DFT results

The (100) surface of Mg3Zn2O5 (C2/m) (13.1 Å film) was studied in PBE, where its surface energy equals 2.37 J/m2.

The (100) facet of GaTiSb (Fdd2, No. 43) (6.7 Å thin film) was studied in MACE-MPA-0 (machine-learned potential), where its surface energy equals 0.99 J/m2.

Within SevenNet-0 (machine-learned potential), the (11-20) facet of ordered Si1.5Sn0.5C (P3m1, No. 156) (5.3 Å thin film) is found to have a surface energy of 0.27 J/m2.

The (010) facet of FeB-type titanium monosilicide (3.6 Å thin film) was studied in PET-OMat-S (machine-learned potential), where its surface energy equals 1.90 J/m2.

The (110) surface of zinc-blende BP (F-43m) (4.8 Å film) was studied in SevenNet-0 (machine-learned potential), where its surface energy equals 1.43 J/m2.

The (0001) facet of AgLi2P (P6_3/mmc, No. 194) (7.7 Å thin film) was studied in r2SCAN (remark: doubtful: it includes the strain energy of another functional's geometry), where its surface energy equals 0.51 J/m2.

Within MACE-MPA-0 (machine-learned potential), the (11-20) surface of MgZnSe2 (P3m1) (8.3 Å film) is found to have a surface energy of 0.35 J/m2.

The (010) surface of W2MoGeSi5 (Cm) (6.9 Å film) was studied in PBE, where its surface energy equals 2.12 J/m2.

The (100) facet of ZnCu2 (C2/m, No. 12) (3.9 Å thin film) was studied in PBE, where its surface energy equals 1.25 J/m2.

The (010) facet of ordered CdS0.5Se0.5 (Pmc2_1, No. 26) (14.6 Å thin film) was studied in Stillinger-Weber (force field), where its surface energy equals 0.70 J/m2.

The (100) surface of rutile WO2 (P42/mnm) (12.5 Å film) was studied in PBEsol, where its surface energy equals 1.93 J/m2.

Within PBEsol, the (010) facet of Ga (gallium) (Cmce, No. 64) (15.3 Å thin film) is found to have a surface energy of 1.05 J/m2. In experiments on Ga (Cmce), the mean surface energy is 0.77 J/m² (293 K).